[PET-OMat-S (machine-learned potential)] spinel Ge3N4, +1% biaxial strain in the (111) plane: energy relative to the unstrained structure = 3.296 meV/atom, avg. in-plane stress (+ = tension) = 5.077 GPa
[DFT-LDA] Ca3GeS [#74], -4.5% uniaxial strain along [010], other dimensions held: energy relative to the unstrained structure = 12.52 meV/atom, applied uniaxial stress (σ > 0 for tension) = -3.508 GPa
[Tersoff (force field)] GeSi4 [#12], +2% uniaxial strain along [010]: energy relative to the unstrained structure = 3.636 meV/atom, applied uniaxial stress (σ > 0 for tension) = 2.851 GPa
[DFT (PBEsol)] Cs4HfZrI12 [#166], +1% biaxial strain in the (10-10) plane: energy relative to the unstrained structure = 0.545 meV/atom, avg. in-plane stress (+ = tension) = 0.199 GPa
[PET-OMat-S+D3(BJ) (machine-learned potential)] InSbSeTe2 [#160], +0.75% uniaxial strain along [1-100]: energy relative to the unstrained structure = 0.196 meV/atom, applied uniaxial stress (σ > 0 for tension) = 0.316 GPa
[PW91] HfNiSi [#216], -1.5% biaxial strain in the (001) plane: energy relative to the unstrained structure = 6.961 meV/atom, avg. in-plane stress (+ = tension) = -4.715 GPa
[DFT-LDA] SnSi3C2Ge2 [#6], +1.2% shear strain between [001] and [010]: energy relative to the unstrained structure = 0.418 meV/atom, shearing stress = 0.742 GPa
[r2SCAN meta-GGA] HgZn3S2Se2 [#8], -1.5% uniaxial strain along [100]: energy relative to the unstrained structure = 1.403 meV/atom, applied uniaxial stress (σ > 0 for tension) = -1.258 GPa
[DFT (PBEsol)] marcasite-type OsP2 [Pnnm], -2% uniaxial strain along [100]: energy relative to the unstrained structure = 6.558 meV/atom, applied uniaxial stress (σ > 0 for tension) = -7.115 GPa
[Stillinger-Weber (force field)] Cd4Hg2STe5 [P3m1], -2% uniaxial strain along [0001]: energy relative to the unstrained structure = 2.399 meV/atom, applied uniaxial stress (σ > 0 for tension) = -1.188 GPa
[DFT (PBEsol)] WMoS4, two-dimensional crystal, +1% uniaxial strain along a shortest lattice vector: energy relative to the unstrained structure = 1.131 meV/atom, uniaxial membrane stress (negative in compression) = 1.352 N/m
[PET-OMat-S+D3(BJ) (machine-learned potential)] InGaSe2 [#186], -1.5% biaxial strain in the (0001) plane, other dimensions held: energy relative to the unstrained structure = 3.784 meV/atom, avg. in-plane stress (+ = tension) = -1.538 GPa
[r2SCAN meta-GGA] Zn4InScO7 [P63/mmc], +2% biaxial strain in the (0001) plane: energy relative to the unstrained structure = 8.717 meV/atom, avg. in-plane stress (+ = tension) = 5.611 GPa
[SevenNet-l3i5 (machine-learned potential)] ThOs2B2 [Fddd], +1% biaxial strain in the (010) plane: energy relative to the unstrained structure = 2.892 meV/atom, avg. in-plane stress (+ = tension) = 2.979 GPa
[r2SCAN meta-GGA] RuAl2 [#70], +2% uniaxial strain along [100]: energy relative to the unstrained structure = 5.376 meV/atom, applied uniaxial stress (σ > 0 for tension) = 6.303 GPa
[SevenNet-l3i5 (machine-learned potential)] Co [#225], +1% uniaxial strain along [111]: energy relative to the unstrained structure = 0.873 meV/atom, applied uniaxial stress (σ > 0 for tension) = 2.593 GPa
[DFT (PBEsol)] WMoSe4, two-dimensional crystal, -1.2% biaxial strain in its plane: energy relative to the unstrained structure = 4.540 meV/atom, average in-plane stress (tensile positive) = -1.869 N/m
[CHGNet 0.3.0 (machine-learned potential)] HgCr2S4 [Fd-3m], +1.5% uniaxial strain along [001]: energy relative to the unstrained structure = 0.767 meV/atom, applied uniaxial stress (σ > 0 for tension) = 0.881 GPa
[SevenNet-0 (machine-learned potential)] Ti3Hf2C2N3 [#8], -3% biaxial strain in the (010) plane: energy relative to the unstrained structure = 28.61 meV/atom, avg. in-plane stress (+ = tension) = -14.97 GPa
[PET-OMat-S (machine-learned potential)] HgZnSTe [P3m1], +0.75% biaxial strain in the (0001) plane: energy relative to the unstrained structure = 0.919 meV/atom, avg. in-plane stress (+ = tension) = 0.663 GPa
[r2SCAN meta-GGA] In4GaSb5 [#44], +2.4% uniaxial strain along [001], other dimensions held: energy relative to the unstrained structure = 3.829 meV/atom, applied uniaxial stress (σ > 0 for tension) = 1.513 GPa
[r²SCAN+rVV10] Ge4Se3Te [#6], -3.6% biaxial strain in the (001) plane: energy relative to the unstrained structure = 20.95 meV/atom, avg. in-plane stress (+ = tension) = -3.954 GPa
[DFT (PBE)] CdAlGaS4 [#3], +2% uniaxial strain along [100], other dimensions held: energy relative to the unstrained structure = 1.244 meV/atom, applied uniaxial stress (σ > 0 for tension) = 1.078 GPa
[SevenNet-l3i5 (machine-learned potential)] ScAlO3 [#8], -2.4% uniaxial strain along [001]: energy relative to the unstrained structure = 2.860 meV/atom, applied uniaxial stress (σ > 0 for tension) = -3.177 GPa